Computed values

compound & symmetry & case & functional & remark & result \\
\hline
wurtzite aluminum nitride & - & Ga_Al, in the growth limit that most favours this defect & r2SCAN with HSE06 band edges & - & defect formation energy of the 0 charge state for EF at the valence band edge 0.10 eV; defect formation energy of the -2 charge state for EF at the valence band edge 12.16 eV \\
HfZrO4 & Pc & Ga on Hf's site, an ordered alloy & DFT-HSE06 & - & (−1/0) acceptor level above the valence band 0.85 eV; (−1/0) acceptor level below the conduction band 4.73 eV \\
intermetallic ZrCu4Ag(111) surface & F-43m & 3 Cu termination above Ag & DFT-r2SCAN & - & workfunction 4.23 eV \\
vanadium oxydibromide & Immm & - & r2SCAN+U+rVV10 & - & layer thickness d (between outermost atomic centres) 3.57 Å; bulk layer spacing d 6.37 Å; shortest interlayer contact distance d_min 3.81 Å \\
Fe2Te (iron telluride) & P-3m1 & - & r2SCAN+rVV10 & - & volume per atom 19.0 Å3/atom \\
Ruddlesden-Popper Sr2HfO4 & - & V_Sr & r2SCAN with HSE06 band edges & further charges may be stable; The perfect crystal gains by a distortion that a defect or a carrier set off in another calculation, so it is probably unstable at 0 K, and these numbers are for the undistorted form & N_unpaired (q = +2) 0.00; N_unpaired (q = 0) 0.00; N_unpaired (q = -1) 1; N_unpaired (q = -2) 0.00 \\
ordered Sn0.5Ge0.5O2(110) surface & Cmmm & O termination above Ge, from the bulk band edges & DFT-HSE06 & - & electron affinity 5.97 eV \\
ordered Mg0.75Zn0.25Se & P-43m & Zn_Se & r2SCAN+rVV10 with HSE06 band edges & further charges may be stable & zero-phonon line energy E_ZPL for capture of a hole by the defect with charge +1 1.88 eV; lattice relaxation energy for hole capture by the +1 charge state 0.91 eV; free-to-bound emission peak (radiative hole capture, initial q = +1) 0.97 eV; spectral width of the emission at room temperature (h⁺ capture, initial q = +1) 0.52 eV \\
Y3ScO6 (yttrium scandium oxide) & Ia-3 & Mg_Y, in the growth limit that most favours this defect & r2SCAN with HSE06 band edges & further charges may be stable & formation energy with the Fermi level at midgap 0.67 eV \\
half-Heusler ScPdSb(110) surface & - & ScPdSb termination above ScPdSb & DFT-r2SCAN & - & directionally averaged tensile surface stress 1.1 N/m \\
CaMg(AsO4)F & C2/c & N on O's site, site 8f at 0.11 0.22 0.62 & r2SCAN with HSE06 band edges & - & (0/+1) donor level above the valence band 1.65 eV; (0/+1) donor level below the conduction band 4.66 eV; (−1/0) acceptor level above the valence band 2.91 eV; (−1/0) acceptor level below the conduction band 3.41 eV \\
wollastonite (calcium metasilicate) & P-1 & Er_Ca, Wyckoff position 2i (0.03, 0.25, 0.01) & r2SCAN with HSE06 band edges & - & N_unpaired (excluding 4f, q = +1) 0.00; N_unpaired (excluding 4f, q = 0) 1; N_unpaired (excluding 4f, q = -1) 0.00 \\